{"formula": "RbLi₂YF₆", "sg": "#4", "xc": "r2SCAN meta-GGA", "net magnetization [μB/atom]": 0.00}
{"formula": "LiZnAuS₂", "sg": "#49", "xc": "r2SCAN+rVV10", "net magnetization [μB/atom]": 0.00}
{"formula": "CaSnS₂", "sg": "#166", "xc": "vdW-DF-cx", "net magnetization [μB/atom]": 0.00}
{"formula": "ThPuTe₂", "sg": "#225", "xc": "r2SCAN meta-GGA", "remark": "the magnetic order is undecided", "net magnetization [μB/atom]": 0.00}
{"formula": "HgTi₄TaF₄", "sg": "#160", "xc": "r2SCAN+rVV10", "net magnetization [μB/atom]": 0.00}
{"formula": "Na₂Sr₂NCl₃", "sg": "#166", "xc": "PBE0", "net magnetization [μB/atom]": 0.00}
{"formula": "InTaO₃", "sg": "#221", "xc": "r2SCAN meta-GGA", "net magnetization [μB/atom]": 0.00}
{"formula": "Pd₃Ga", "sg": "#140", "xc": "DFT (PBE)", "net magnetization [μB/atom]": 0.00}